DFT results

β-silicon carbide | r2SCAN meta-GGA | energy relative to the R3m phase: -0.11 meV atom⁻¹